DFT results

trigonal Mg3Cd2ZnTe6 (P3m1) was studied in DFT (PBEsol), where its orientationally averaged effective hole mass (harmonic average) equals 0.313 mₑ, its polycrystalline shear modulus in the Voigt-Reuss-Hill approximation equals 13.06 GPa, its VRH Young's modulus equals 35.28 GPa, its single-crystal elastic constant C11 equals 57.63 GPa and its single-crystal elastic constant C12 equals 32.29 GPa.

Within r2SCAN+D3(BJ), AgAuS2 (C2/m) is found to have a density of electronic states g(E) within roughly 0.2 eV on either side of the Fermi level of 0.095 states/eV per atom.

Ca2Al2Te5 (P-3m1) was studied in r2SCAN+D3(BJ), where its atomic volume equals 32.7 Å³ per atom.

B5N4P (I-4m2) was studied in MACE-MPA-0 (machine-learned potential) (remark: doubtful: it relaxed to a cell whose proportions differ from the given one's by over 8%), where its polycrystalline shear modulus in the Voigt-Reuss-Hill approximation equals 208.7 GPa, its VRH Young's modulus equals 515.4 GPa, its single-crystal elastic constant C11 equals 588.8 GPa, its single-crystal elastic constant C12 equals 128.2 GPa, its single-crystal elastic constant C13 equals 222.3 GPa and its single-crystal elastic constant C33 equals 602.4 GPa.

ZnMoO4 (C2/c) was studied in DFT (r2SCAN), where its electron band mass equals 3.94 mₑ.

cubic ZrIrCo4 (F-43m) (ε_[001] = +1.5%, uniaxial) was studied in DFT (r2SCAN), where its atomic volume equals 12.9 Å³ per atom.

cubic Fe3Si (Fm-3m) (ε_[111] = -1.5%, uniaxial) was studied in PBEsol+DMFT, where its maximum long-time d-shell magnetic moment in the paramagnetic phase equals 2.297 μB and its maximum equal-time d-shell moment equals 2.576 μB.

Within HISS, trigonal NaIrS2 (P-3m1) is found to have an atomic volume of 17.8 Å³ per atom.